Computed values

low-density a-InGaZnO4 (ρ = 5.24 g/cm³), O atom (bonded to 1 In and 2 Ga; 3.97 Å from the defect) at an O vacancy holding one H (charge -1; as H on metal; the missing O was bonded to 1 In and 2 Zn; nearest metals Zn at 1.9 Å, In at 2.4 Å, Zn at 2.8 Å, Ga at 3.2 Å and Ga at 3.4 Å) by r²SCAN (remark: not checked against measurements; a learned potential made the glass; metals trap two of the electrons, and in HSE06 such forms are almost never as stable as charge +1; without the cell's charged background, about 0.2 eV higher per unit of positive charge; with the core hole its sign may differ) → initial-state O 1s core-level shift (CLS) from the mean O binding energy in the defect-free film 0.08 eV, initial-state O 1s core-level shift (CLS) from the same atom's binding energy in the pristine structure -0.15 eV
amorphous In-Ga-Zn oxide (In:Ga:Zn = 3:2:1), O atom (bonded to 2 In and 2 Ga; 3.96 Å from the defect) at an O vacancy (charge 0; the missing O was bonded to 3 In and 1 Ga; nearest metals Ga at 1.4 Å, In at 1.8 Å, In at 2.3 Å, In at 2.9 Å and Ga at 3.7 Å) by r²SCAN (remark: not checked against measurements; a learned potential made the glass; the structure isn't a minimum in HSE06; with the core hole its sign may differ) → initial-state O 1s core-level shift (CLS) from the mean O binding energy in the defect-free film 0.44 eV, initial-state O 1s core-level shift (CLS) from the same atom's binding energy in the pristine structure 0.02 eV
amorphous In-Ga-Zn oxide (In:Ga:Zn = 2:1:2), O atom (neighbours Ga at 2.01 Å (which has 6 O), In at 2.17 Å (6 O), Zn at 2.22 Å (5 O), In at 2.26 Å (5 O)), defect-free, quenched sample 4 by r²SCAN (remark: not checked against measurements; a learned potential made the glass) → initial-state O 1s core-level shift (CLS) from the mean O binding energy in the defect-free film -0.16 eV
amorphous In-Ga mixed oxide with a molar In-to-Ga ratio of 3:1, O atom (bonded to 3 In; 2.85 Å from the defect) at interstitial H (charge +1; as a hydroxyl; nearest metals Ga at 2.4 Å, In at 2.5 Å, Ga at 2.5 Å, In at 2.5 Å and In at 2.6 Å) by r²SCAN (remark: not checked against measurements; a learned potential made the glass; the structure isn't a minimum in HSE06; without the cell's charged background, about 0.2 eV higher per unit of positive charge; with the core hole its sign may differ) → initial-state O 1s core-level shift (CLS) from the mean O binding energy in the defect-free film -0.29 eV, initial-state O 1s core-level shift (CLS) from the same atom's binding energy in the pristine structure 0.12 eV
Ga2O3 in the amorphous phase, O atom (bonded to 3 Ga; 2.65 Å from the defect) at interstitial H (charge -1; as a hydroxyl; nearest metals Ga at 2.5 Å, Ga at 2.5 Å, Ga at 2.8 Å, Ga at 3.0 Å and Ga at 3.0 Å) by r²SCAN (remark: not checked against measurements; a learned potential made the glass; metals trap two of the electrons, and in HSE06 such forms are almost never as stable as charge +1; includes a lasting rearrangement of the glass; without the cell's charged background, about 0.2 eV higher per unit of positive charge; with the core hole its sign may differ) → initial-state O 1s core-level shift (CLS) from the mean O binding energy in the defect-free film -0.88 eV, initial-state O 1s core-level shift (CLS) from the same atom's binding energy in the pristine structure -0.46 eV
amorphous InGaZnO_x (In/Ga/Zn molar ratio 1/1/2), O atom (bonded to 2 Ga and 1 Zn; 2.65 Å from the defect) at interstitial H (charge -1; as a hydroxyl; nearest metals Zn at 2.4 Å, Zn at 2.4 Å, Zn at 2.5 Å, Ga at 2.8 Å and In at 3.0 Å) by r²SCAN (remark: not checked against measurements; a learned potential made the glass; it may ionize in a larger cell; metals trap two of the electrons, and in HSE06 such forms are almost never as stable as charge +1; without the cell's charged background, about 0.2 eV higher per unit of positive charge; with the core hole its sign may differ) → initial-state O 1s core-level shift (CLS) from the mean O binding energy in the defect-free film -0.32 eV, initial-state O 1s core-level shift (CLS) from the same atom's binding energy in the pristine structure -0.08 eV
amorphous InGaZnO_x (In/Ga/Zn molar ratio 10/1/1), O atom (of a hydroxyl; neighbours In at 2.10 Å (which has 6 O), In at 2.20 Å (6 O), In at 2.27 Å (6 O); H at 1.037 Å; 1.04 Å from the defect) at interstitial H (charge +1; as a hydroxyl; nearest metals In at 2.5 Å, In at 2.6 Å, In at 2.8 Å, In at 2.9 Å and In at 2.9 Å) by r²SCAN (remark: not checked against measurements; a learned potential made the glass; the structure isn't a minimum in HSE06; includes a lasting rearrangement of the glass; without the cell's charged background, about 0.2 eV higher per unit of positive charge; with the core hole its sign may differ) → initial-state O 1s core-level shift (CLS) from the mean O binding energy in the defect-free film 0.19 eV, initial-state O 1s core-level shift (CLS) from the same atom's binding energy in the pristine structure 0.47 eV
amorphous In-Ga oxide (In:Ga = 1:1), O atom (bonded to 1 In and 2 Ga; 2.79 Å from the defect) at an O vacancy holding two H (charge +2; as one H on metal and a hydroxyl; the missing O was bonded to 1 In and 2 Ga; nearest metals Ga at 1.8 Å, Ga at 1.9 Å, In at 2.4 Å, Ga at 3.4 Å and In at 3.8 Å) by r²SCAN (remark: not checked against measurements; a learned potential made the glass; without the cell's charged background, about 0.2 eV higher per unit of positive charge; with the core hole its sign may differ) → initial-state O 1s core-level shift (CLS) from the mean O binding energy in the defect-free film 0.46 eV, initial-state O 1s core-level shift (CLS) from the same atom's binding energy in the pristine structure 0.32 eV
amorphous In-Ga oxide (In:Ga = 1:2), O atom (bonded to 3 Ga; 3.58 Å from the defect) at an O vacancy (charge 0; the missing O was bonded to 4 Ga; nearest metals Ga at 1.8 Å, Ga at 2.1 Å, Ga at 2.3 Å, Ga at 2.3 Å and Ga at 3.2 Å) by r²SCAN (remark: not checked against measurements; a learned potential made the glass; with the core hole its sign may differ) → initial-state O 1s core-level shift (CLS) from the mean O binding energy in the defect-free film 0.58 eV, initial-state O 1s core-level shift (CLS) from the same atom's binding energy in the pristine structure 0.09 eV
amorphous In-Zn mixed oxide with a molar In-to-Zn ratio of 1:2, O atom (bonded to 1 In and 3 Zn; 3.72 Å from the defect) at an O vacancy (charge +2; the missing O was bonded to 1 In and 3 Zn; nearest metals Zn at 2.0 Å, Zn at 2.2 Å, In at 2.4 Å, Zn at 2.7 Å and Zn at 3.3 Å) by r²SCAN (remark: not checked against measurements; a learned potential made the glass; includes a lasting rearrangement of the glass; without the cell's charged background, about 0.2 eV higher per unit of positive charge; with the core hole its sign may differ) → initial-state O 1s core-level shift (CLS) from the mean O binding energy in the defect-free film -0.18 eV, initial-state O 1s core-level shift (CLS) from the same atom's binding energy in the pristine structure 0.20 eV
In2O3 in the amorphous phase, O atom (neighbours In at 2.04 Å (which has 5 O), In at 2.06 Å (6 O), In at 2.09 Å (5 O)), undefected host, quenched structure no. 2 by r²SCAN (remark: not checked against measurements; a learned potential made the glass) → initial-state O 1s core-level shift (CLS) from the mean O binding energy in the defect-free film -0.39 eV
amorphous InGaZnO_x (In/Ga/Zn molar ratio 4/2/3), O atom (bonded to 3 In and 1 Ga; 3.34 Å from the defect) at interstitial H (charge -1; as a hydroxyl; nearest metals In at 2.6 Å, In at 2.8 Å, Zn at 2.8 Å, In at 2.9 Å and Zn at 3.0 Å) by r²SCAN (remark: not checked against measurements; a learned potential made the glass; it may ionize in a larger cell; metals trap two of the electrons, and in HSE06 such forms are almost never as stable as charge +1; without the cell's charged background, about 0.2 eV higher per unit of positive charge; with the core hole its sign may differ) → initial-state O 1s core-level shift (CLS) from the mean O binding energy in the defect-free film -0.24 eV, initial-state O 1s core-level shift (CLS) from the same atom's binding energy in the pristine structure -0.36 eV
amorphous InGaZnO_x (In/Ga/Zn molar ratio 1/3/2), O atom (bonded to 1 In, 2 Ga and 1 Zn; to 2 Ga and 1 Zn without the defect; 2.44 Å from the defect) at an O vacancy (charge +2; the missing O was bonded to 1 In, 1 Ga and 1 Zn; nearest metals In at 2.2 Å, Ga at 2.5 Å, Zn at 2.7 Å, Zn at 3.0 Å and Ga at 3.8 Å) by r²SCAN (remark: not checked against measurements; a learned potential made the glass; includes a lasting rearrangement of the glass; without the cell's charged background, about 0.2 eV higher per unit of positive charge; with the core hole its sign may differ) → initial-state O 1s core-level shift (CLS) from the mean O binding energy in the defect-free film 0.35 eV, initial-state O 1s core-level shift (CLS) from the same atom's binding energy in the pristine structure 0.20 eV
amorphous InGaZnO_x (In/Ga/Zn molar ratio 3/1/2), O atom (bonded to 3 In and 1 Ga; 3.26 Å from the defect) at an O vacancy (charge +2; the missing O was bonded to 1 In, 1 Ga and 2 Zn; nearest metals Zn at 2.3 Å, In at 2.7 Å, Zn at 2.7 Å, Ga at 2.9 Å and Ga at 3.3 Å) by r²SCAN (remark: not checked against measurements; a learned potential made the glass; without the cell's charged background, about 0.2 eV higher per unit of positive charge; with the core hole its sign may differ) → initial-state O 1s core-level shift (CLS) from the mean O binding energy in the defect-free film 0.21 eV, initial-state O 1s core-level shift (CLS) from the same atom's binding energy in the pristine structure -0.12 eV
amorphous InGaZnO_x (In/Ga/Zn molar ratio 3/1/1), O atom (bonded to 2 In, 1 Ga and 1 Zn; 3.40 Å from the defect) at interstitial H (charge -1; as a hydroxyl; nearest metals Ga at 2.4 Å, Zn at 2.7 Å, Ga at 2.8 Å, Zn at 2.8 Å and Zn at 3.0 Å) by r²SCAN (remark: not checked against measurements; a learned potential made the glass; it may ionize in a larger cell; metals trap two of the electrons, and in HSE06 such forms are almost never as stable as charge +1; includes a lasting rearrangement of the glass; without the cell's charged background, about 0.2 eV higher per unit of positive charge; with the core hole its sign may differ) → initial-state O 1s core-level shift (CLS) from the mean O binding energy in the defect-free film -0.28 eV, initial-state O 1s core-level shift (CLS) from the same atom's binding energy in the pristine structure -0.16 eV
amorphous InGaZnO_x (In/Ga/Zn molar ratio 2/1/1), O atom (bonded to 1 In, 1 Ga and 2 Zn; 2.93 Å from the defect) at an O vacancy holding one H (charge +1; as H on metal; the missing O was bonded to 1 Ga and 2 Zn; nearest metals Ga at 1.9 Å, Zn at 2.0 Å, Zn at 2.8 Å, Zn at 3.0 Å and Zn at 3.3 Å) by r²SCAN (remark: not checked against measurements; a learned potential made the glass; without the cell's charged background, about 0.2 eV higher per unit of positive charge; with the core hole its sign may differ) → initial-state O 1s core-level shift (CLS) from the mean O binding energy in the defect-free film 0.48 eV, initial-state O 1s core-level shift (CLS) from the same atom's binding energy in the pristine structure 0.04 eV